Computed values

Calculations on B4AlSb3As2 (space group Imm2) (+2.25% uniaxial strain along [001]) with r2SCAN+rVV10 yield a N(E) within ~0.2 eV of EF of 0.066 states/eV per atom.
With HSE, we obtain for Nb3VO10 (space group P1) a V/N of 21 Å³ per atom.